First-principles data

Q: What does HSE06, on r2SCAN's cells give for Ba3As2S8 in C2/c?
A: The volume deformation potential a_V of the HSE06 gap is 2.89 eV and the pressure coefficient of the HSE06 band gap is -91.9 meV per GPa.

Task: estimate the PBE result for PbF2 in Fddd.
Answer: heat of formation -2.16 eV atom⁻¹
Experiment gives PbF2 (phase not stated) a formation enthalpy of -158.5 kcal/mol (single crystal, 298 K).

Q: What does r2SCAN+U give for Sr2FeInO5 in Ima2, No. 46?
A: The heat of formation is -2.44 eV atom⁻¹.

Task: estimate the PBE result for KTl2AlF6 in Fm-3m, No. 225.
Answer: total magnetic moment per atom 0.00 μB/atom

Q: What does PBE give for Co3MnO6 in R3, No. 146?
A: The total magnetic moment per atom is 0.20 μB/atom.

Task: estimate the PBE result for CaLa2Pt2 in P4/mbm.
Answer: total magnetic moment per atom 0.00 μB/atom

Task: estimate the r2SCAN+rVV10 result for FeTiN2 in R-3m, No. 166.
Answer: volume 9.5 Å³/atom

Q: What does r2SCAN give for thallium tin triiodide in Cmcm, No. 63?
A: The heat of formation is -0.63 eV atom⁻¹.

Q: What does PBE give for La3Cr2N6 in I4/mmm, No. 139 (ISPIN = 1)?
A: The heat of formation is -1.01 eV atom⁻¹.

Task: estimate the r2SCAN result for CsHgInF6 in Pmmm, No. 47.
Answer: heat of formation -2.44 eV atom⁻¹

Q: What does PBE give for BaPt2 in P6/mmm, No. 191?
A: The total magnetic moment per atom is 0.00 μB/atom.

Q: What does r2SCAN give for ZrNiAs in P-62m?
A: The density is 8.04 g/cm3, the E_compound − E_competing phases is 91 meV/atom, the E_coh is 5.28 eV atom⁻¹ and the total density of states (TDOS) at E_F is 0.83 per eV per atom.

Task: estimate the r2SCAN result for ScCoC2 in Amm2, No. 38.
Answer: density 5.10 g/cm3, E_compound − E_competing phases 2 meV/atom, E_coh 6.35 eV atom⁻¹ and total density of states (TDOS) at E_F 0.36 per eV per atom

Q: What does r2SCAN give for Ba2BC2N2(CN) in R3m?
A: The volume is 18.6 Å³/atom.

Task: estimate the r2SCAN result for KAuS in Cmcm, No. 63.
Answer: total magnetic moment per atom 0.00 μB/atom

Q: What does HSE06 give for titanium trisulfide in P2_1/m, No. 11?
A: The total magnetic moment per atom is 0.00 μB/atom.